Simulation summary

crystal & space group & system & method & remark & result \\
\hline
Sb-doped stepped Mo(321) (one dopant atom on the Mo site 4.0 Å below the surface) & - & - & rev-vdW-DF2 & - & height h of Sb above the top atoms of the bare surface -4.00 angstrom; off-centre displacement of the antimony atom 0.02 angstrom; distance from the antimony atom to its nearest molybdenum neighbor 2.78 angstrom; atoms-in-molecules (AIM) charge of antimony -0.33 e; maximum host-atom displacement 0.09 angstrom \\
Al2O3 & R-3c & brittle cleavage parallel to the (0001) crystallographic plane, corundum-type, cut across the 0.48 Å interlayer gap, Al/Al terminations & r²SCAN & - & unrelaxed E_sep (opening δ = 0.15 Å) 0.248 J/m^2; unrelaxed E_sep (opening δ = 0.3 Å) 0.843 J/m^2; unrelaxed E_sep (opening δ = 0.45 Å) 1.611 J/m^2; unrelaxed E_sep (opening δ = 0.54 Å) 2.104 J/m^2; unrelaxed E_sep (opening δ = 0.6 Å) 2.433 J/m^2; unrelaxed E_sep (opening δ = 0.8 Å) 3.492 J/m^2 \\
gas-phase W(CO)4(PF3) fragmentation yielding W(CO)4 and PF3 & - & - & ωB97M-V//ωB97X-D3(BJ) & not checked against measurements & BDE(0 K) 1.77 eV \\
O vacancy in a stack of orthorhombic Hf0.5Zr0.5O2 between W(001) electrodes with 6.0 more O per nm² & - & interface 2, 6.5 Å between the site and the outermost electrode plane, in o-phase Hf0.5Zr0.5O2, nearest neighbours 1 Hf and 2 Zr, 7.5·10¹³ cm⁻² & HSE06 & one site in one model; includes a wider rearrangement of the stack; not checked against measurements & defect formation energy at the electrode Fermi level, referenced to O2 molecules 5.03 eV; scavenging energy for moving this site's O to an interstitial site inside the electrode (negative = favourable) 5.32 eV; energy cost of taking O from this site to the nearer interface (negative = energy gain) 1.98 eV \\
amorphous AlOF & - & reaction Al(CO)* + 3 F* → Al vacancy + AlF3(CO)(g) at a top Al atom (originally bonded to 4 F and 2 O), in a rebuilt form of the surface, 1.39 nm² cell & RPBE//r²SCAN+rVV10 & not checked against measurements; a state may be metastable; one site of one small amorphous model & energy change on desorption of the etch product 2.03 eV \\
MgCp2 adsorbed on bare Pt(111) & - & associative (non-dissociative) adsorption at 0.94 nm⁻² & r²SCAN+rVV10 & partly dissociated, with a bond stretched by over 18% & deformation energy of the surface 0.29 eV; E_def(adsorbate) 3.79 eV; adsorbate-surface interaction energy E_int at the adsorbed geometry -6.64 eV; nonlocal correlation contribution to the adsorption energy (dispersion) -0.94 eV \\
aqueous cleavage of the Si-O bond of SiH-O at a corner of the cage Si4O6, whose other corners bear H (a cluster model of hydrogen silsesquioxane) by HF2⁻ & - & extra explicit waters: 3, etchant: 1 M, mechanism: associative & LC-ωPBE-D3(BJ)/SMD//B3LYP-D4 & this method missed its lab check; the change with temperature is unreliable; rough, as its top isn't a saddle & log10 of the Eyring rate constant per bond (s⁻¹) at 80 °C and 1 M etchant 6.3 \\
Al(CH3)2ClF* → Al(CH3)2F* + Cl* on Al/Rh-terminated RhAl(110) & - & - & harmonic transition-state theory on RPBE//rev-vdW-DF2 & - & log10 of the forward rate coefficient in s⁻¹ at 200 °C 8.3; log10 of the forward rate coefficient in s⁻¹ at 300 °C 9.1; log10 of the forward rate coefficient in s⁻¹ at 400 °C 9.7; log10 of the reverse rate constant in s⁻¹ at 300 °C, per site at unit coverages 8.7 \\